When gaseous Ir(Me-amd)(CO)2 (name: dicarbonyl(N,N'-dimethylacetamidinato)iridium) is calculated with B2GP-PLYP-D3(BJ)//ωB97X-D3(BJ) (remark: not checked against measurements), the ionization energy without geometry relaxation is 7.75 eV, the adiabatic ionization energy is 7.51 eV, the adiabatic electron affinity is 0.14 eV and the E(neutral) − E(anion) at the anion's equilibrium geometry is 0.90 eV. When gaseous Co(SiH3)(CO)4 (name: tetracarbonyl(silyl)cobalt) is calculated with r2SCAN-D4//ωB97X-D3(BJ) (remark: not checked against measurements; the double hybrid and the other functionals disagree), the ionization energy without geometry relaxation is 9.02 eV, the adiabatic ionization energy is 8.41 eV, the vertical electron affinity is 0.30 eV, the adiabatic electron affinity is 1.15 eV and the E(neutral) − E(anion) at the anion's equilibrium geometry is 2.11 eV. We ran r2SCAN-D4//ωB97X-D3(BJ) on gaseous Ir(CO)(PF3) (name: carbonyl(trifluorophosphine)iridium) (remark: not checked against measurements) and found that its ionization energy without geometry relaxation is 8.49 eV, its adiabatic electron affinity is 2.39 eV and its E(neutral) − E(anion) at the anion's equilibrium geometry is 3.00 eV. We ran ωB97M-V//ωB97X-D3(BJ) on gaseous C2F5COF (name: pentafluoropropionyl fluoride) and found that its ionization energy without geometry relaxation is 12.69 eV, its adiabatic ionization energy is 12.02 eV and its adiabatic electron affinity is 0.66 eV. When gaseous GaMe2(CH2SiMe3) (name: dimethyl(trimethylsilylmethyl)gallium) is calculated with r2SCAN-D4//ωB97X-D3(BJ) (remark: this method's mean absolute error is over its lab check's limit), the ionization energy without geometry relaxation is 8.55 eV. We ran PBE0-D3(BJ)//ωB97X-D3(BJ) on gaseous TeEtCl (name: chloro(ethyl)tellurium) (remark: not checked against measurements) and found that its ionization energy without geometry relaxation is 8.18 eV, its adiabatic ionization energy is 8.12 eV, its vertical electron affinity is 0.46 eV, its adiabatic electron affinity is 1.50 eV and its E(neutral) − E(anion) at the anion's equilibrium geometry is 2.52 eV. We ran B2GP-PLYP-D3(BJ)//ωB97X-D3(BJ) on gaseous SiCl3(NHMe) (name: trichloro(methylamino)silane) (remark: not checked against measurements) and found that its ionization energy without geometry relaxation is 9.81 eV, its adiabatic ionization energy is 9.16 eV, its adiabatic electron affinity is 0.25 eV and its E(neutral) − E(anion) at the anion's equilibrium geometry is 2.47 eV. We ran r2SCAN-D4//ωB97X-D3(BJ) on gaseous SiH3(OAc) (name: (acetato)silane) (remark: not checked against measurements) and found that its ionization energy without geometry relaxation is 10.39 eV and its adiabatic ionization energy (cation is a weakly bound complex of fragments) is 9.72 eV. When gaseous CHClI2 (name: chlorodiiodomethane) is calculated with B2GP-PLYP-D3(BJ)//ωB97X-D3(BJ), the ionization energy without geometry relaxation is 9.24 eV. We ran B2GP-PLYP-D3(BJ)//ωB97X-D3(BJ) on gaseous GeMeF3 (name: trifluoro(methyl)germane) (remark: not checked against measurements) and found that its ionization energy without geometry relaxation is 13.16 eV, its adiabatic ionization energy is 11.94 eV, its adiabatic electron affinity is 0.34 eV and its E(neutral) − E(anion) at the anion's equilibrium geometry is 2.68 eV. When gaseous Ru(CO)3(N2) (name: tricarbonyl(dinitrogen)ruthenium) is calculated with r2SCAN-D4//ωB97X-D3(BJ) (remark: not checked against measurements), the ionization energy without geometry relaxation is 8.25 eV, the adiabatic ionization energy is 7.62 eV, the vertical electron affinity is 1.36 eV, the adiabatic electron affinity is 1.86 eV and the E(neutral) − E(anion) at the anion's equilibrium geometry is 2.24 eV. We ran PBE0-D3(BJ)//ωB97X-D3(BJ) on gaseous Mo(NtBu)H (name: (tert-butylimido)hydridomolybdenum) (remark: not checked against measurements) and found that its ionization energy without geometry relaxation is 7.47 eV, its adiabatic ionization energy is 6.47 eV and its vertical electron affinity is 0.59 eV. We ran ωB97M-V//ωB97X-D3(BJ) on gaseous Mo(CO)2(PF3) (name: dicarbonyl(trifluorophosphine)molybdenum) (remark: not checked against measurements) and found that its ionization energy without geometry relaxation is 8.22 eV, its adiabatic ionization energy is 7.79 eV, its vertical electron affinity is 1.17 eV, its adiabatic electron affinity is 1.27 eV and its E(neutral) − E(anion) at the anion's equilibrium geometry is 1.35 eV. When gaseous Si(SiH3)F2 (name: difluoro(silyl)silicon) is calculated with PBE0-D3(BJ)//ωB97X-D3(BJ) (remark: not checked against measurements), the ionization energy without geometry relaxation is 8.63 eV, the vertical electron affinity is 1.21 eV, the adiabatic electron affinity is 1.86 eV and the E(neutral) − E(anion) at the anion's equilibrium geometry is 2.37 eV. We ran ωB97M-V//ωB97X-D3(BJ) on gaseous RhO(OH)2 (name: dihydroxooxorhodium) (remark: not checked against measurements) and found that its ionization energy without geometry relaxation is 10.27 eV and its vertical electron affinity is 1.91 eV. We ran r2SCAN-D4//ωB97X-D3(BJ) on gaseous W(CO)4(NH3) (name: amminetetracarbonyltungsten) (remark: not checked against measurements) and found that its ionization energy without geometry relaxation is 7.62 eV, its adiabatic ionization energy is 7.54 eV, its vertical electron affinity is 1.09 eV, its adiabatic electron affinity is 1.45 eV and its E(neutral) − E(anion) at the anion's equilibrium geometry is 1.64 eV. We ran r2SCAN-D4//ωB97X-D3(BJ) on gaseous GeH3Et (name: ethylgermane) (remark: not checked against measurements) and found that its ionization energy without geometry relaxation is 10.25 eV and its adiabatic ionization energy is 9.20 eV. We ran CCSD(T)//ωB97X-D3(BJ) on gaseous Rh(O2CH)2 (name: bis(formato)rhodium) (remark: not checked against measurements) and found that its ionization energy without geometry relaxation is 9.41 eV, its vertical electron affinity is 1.98 eV, its adiabatic electron affinity is 2.05 eV and its E(neutral) − E(anion) at the anion's equilibrium geometry is 2.31 eV. When gaseous SiMeBr3 (name: tribromo(methyl)silane) is calculated with r2SCAN-D4//ωB97X-D3(BJ) (remark: not checked against measurements), the ionization energy without geometry relaxation is 9.93 eV, the adiabatic ionization energy is 9.83 eV, the adiabatic electron affinity is 0.93 eV and the E(neutral) − E(anion) at the anion's equilibrium geometry is 2.60 eV. We ran PBE0-D3(BJ)//ωB97X-D3(BJ) on gaseous RhH3 (name: rhodium trihydride) (remark: not checked against measurements) and found that its ionization energy without geometry relaxation is 9.34 eV, its IP_ad (cation rearranges during geometry optimization) is 8.48 eV, its vertical electron affinity is 0.17 eV, its adiabatic electron affinity is 0.50 eV and its E(neutral) − E(anion) at the anion's equilibrium geometry is 2.74 eV. We ran CCSD(T)//ωB97X-D3(BJ) on gaseous ZnCl2(C2H4) (name: dichloro(ethylene)zinc) (remark: not checked against measurements) and found that its ionization energy without geometry relaxation is 11.00 eV, its vertical electron affinity is 0.09 eV, its adiabatic electron affinity is 1.22 eV and its E(neutral) − E(anion) at the anion's equilibrium geometry is 2.34 eV. We ran ωB97M-V//ωB97X-D3(BJ) on gaseous Al(NEt2)2 (name: bis(diethylamido)aluminium) (remark: not checked against measurements) and found that its ionization energy without geometry relaxation is 6.67 eV, its adiabatic ionization energy is 5.31 eV, its vertical electron affinity is 0.71 eV, its adiabatic electron affinity is 1.31 eV and its E(neutral) − E(anion) at the anion's equilibrium geometry is 1.62 eV. When gaseous Ir(C5Me5)(C2H4)2 (name: bis(ethylene)(pentamethylcyclopentadienyl)iridium) is calculated with r2SCAN-D4//ωB97X-D3(BJ) (remark: not checked against measurements), the ionization energy without geometry relaxation is 6.75 eV and the adiabatic ionization energy is 6.33 eV. When gaseous MeCp (name: methylcyclopentadienyl radical) is calculated with PBE0-D3(BJ)//ωB97X-D3(BJ) (remark: not checked against measurements), the ionization energy without geometry relaxation is 7.97 eV, the vertical electron affinity is 1.35 eV and the E(neutral) − E(anion) at the anion's equilibrium geometry is 1.75 eV. We ran ωB97M-V//ωB97X-D3(BJ) on gaseous OH (name: hydroxyl radical) (remark: not checked against measurements) and found that its ionization energy without geometry relaxation is 13.08 eV, its adiabatic ionization energy is 12.98 eV, its vertical electron affinity is 1.71 eV and its E(neutral) − E(anion) at the anion's equilibrium geometry is 1.71 eV. We ran ωB97M-V//ωB97X-D3(BJ) on gaseous MnO2 (name: manganese dioxide) (remark: the double hybrid and the other functionals disagree; spin-contaminated) and found that its ionization energy without geometry relaxation is 10.46 eV. When gaseous C2H5Cl (name: chloroethane) is calculated with r2SCAN-D4//ωB97X-D3(BJ) (remark: this method's mean absolute error is over its lab check's limit), the ionization energy without geometry relaxation is 10.77 eV. We ran ωB97M-V//ωB97X-D3(BJ) on gaseous 1,3,5-C6H3F3 (name: 1,3,5-trifluorobenzene) and found that its ionization energy without geometry relaxation is 9.77 eV and its adiabatic ionization energy is 9.45 eV. We ran B2GP-PLYP-D3(BJ)//ωB97X-D3(BJ) on gaseous SiMe2(OH) (name: hydroxodimethylsilicon) (remark: not checked against measurements) and found that its ionization energy without geometry relaxation is 7.34 eV, its adiabatic ionization energy is 6.12 eV, its vertical electron affinity is 0.24 eV, its adiabatic electron affinity is 0.84 eV and its E(neutral) − E(anion) at the anion's equilibrium geometry is 1.42 eV. We ran r2SCAN-D4//ωB97X-D3(BJ) on gaseous AuBr2 (name: gold dibromide) (remark: not checked against measurements) and found that its ionization energy without geometry relaxation is 9.72 eV, its vertical electron affinity is 3.82 eV, its adiabatic electron affinity is 3.90 eV and its E(neutral) − E(anion) at the anion's equilibrium geometry is 4.00 eV. When gaseous Ru(Me-amd)(CO) (name: carbonyl(N,N'-dimethylacetamidinato)ruthenium) is calculated with ωB97M-V//ωB97X-D3(BJ) (remark: not checked against measurements), the ionization energy without geometry relaxation is 6.79 eV, the adiabatic ionization energy is 6.45 eV, the adiabatic electron affinity is 0.90 eV and the E(neutral) − E(anion) at the anion's equilibrium geometry is 1.48 eV. We ran B2GP-PLYP-D3(BJ)//ωB97X-D3(BJ) on gaseous MoPhCl5 (name: pentachloro(phenyl)molybdenum) (remark: not checked against measurements) and found that its ionization energy without geometry relaxation is 9.12 eV, its IP_ad (cation rearranges during geometry optimization) is 6.71 eV, its vertical electron affinity is 3.76 eV, its adiabatic electron affinity is 4.11 eV and its E(neutral) − E(anion) at the anion's equilibrium geometry is 4.16 eV.